DFT results

PET-OMAD-S (machine-learned potential) gives CsRbV2N4 in F-43m (+2% uniaxial strain along [110]) (remark: without LO-TO splitting) a highest zone-center phonon of 1047 cm⁻¹.
r²SCAN predicts that Zr5Cr in P4/mmm (remark: without LO-TO splitting) has a highest zone-center phonon of 190 cm⁻¹.
GGA-PBEsol predicts that Ba3BeN2S in P4/mmm (remark: without LO-TO splitting) has a highest zone-center phonon of 1128 cm⁻¹.
r²SCAN gives Al2Tl2TeSe3 in P3m1 (remark: without LO-TO splitting) a highest zone-center phonon of 346 cm⁻¹.
r²SCAN predicts that MoPAs in Cmc21 (biaxial ε∥ = -0.75%, (001) plane) (remark: without LO-TO splitting) has a highest zone-center phonon of 450 cm⁻¹.
GGA-PBEsol gives lithium metatitanate in Cmmm (at the lattice parameters of Li2ZrO3) (remark: without LO-TO splitting) a highest zone-center phonon of 590 cm⁻¹.
MACE-MPA-0 (machine-learned potential) gives ZnHg4SSeTe3 in Cm (remark: without LO-TO splitting) a highest zone-center phonon of 217 cm⁻¹.
r²SCAN gives Ba3Ca2As4 in C2/m (remark: without LO-TO splitting) a highest zone-center phonon of 248 cm⁻¹.
r²SCAN+D4 gives Sr2In2O5 in I-42m (at the lattice parameters of Ba2In2O5) (remark: without LO-TO splitting) a highest zone-center phonon of 681 cm⁻¹.
r²SCAN gives BaScAgS2Se in Cmcm (remark: without LO-TO splitting) a highest zone-center phonon of 304 cm⁻¹.
PBEsol+D3 predicts that Li3AgCl4 in I-42m (remark: without LO-TO splitting) has a highest zone-center phonon of 411 cm⁻¹.
MACE-MPA-0 (machine-learned potential) gives CaNi2AgZn2 in P-3m1 (remark: without LO-TO splitting) a highest zone-center phonon of 190 cm⁻¹.
r²SCAN gives Hg5SSe3Te in Imm2 (remark: without LO-TO splitting) a highest zone-center phonon of 223 cm⁻¹.
GGA-PBEsol gives Ti2CuPtGa2 in P-6m2 (remark: without LO-TO splitting) a highest zone-center phonon of 304 cm⁻¹.
PET-OMAD-S (machine-learned potential) predicts that Hg5SSe4 in R3m (remark: without LO-TO splitting) has a highest zone-center phonon of 246 cm⁻¹.
PET-OMAD-S (machine-learned potential) predicts that Ca2SeTe in P-6m2 (remark: without LO-TO splitting) has a highest zone-center phonon of 224 cm⁻¹.